According to PBEsol, tetragonal NaCuC2 (space group P4/mmm) (uniaxial strain ∥ [100]: +1%, transverse dimensions constant) (remark: without LO-TO splitting) has a highest zone-center phonon of 1966 cm⁻¹.